[binary-encounter-Bethe (BEB) theory on G0W0 levels//ωB97X-D3(BJ)] gaseous CoOBr2, name: dibromooxocobalt (remark: not checked against measurements): peak total electron-impact ionization cross section = 12.4 Å², electron energy at the peak of the ionization cross section = 78 eV
[binary-encounter-Bethe (BEB) theory on G0W0 levels//ωB97X-D3(BJ)] gaseous GeCl2(NMe2), name: dichloro(dimethylamido)germanium (remark: this method missed its lab check): peak total electron-impact ionization cross section = 18.7 Å²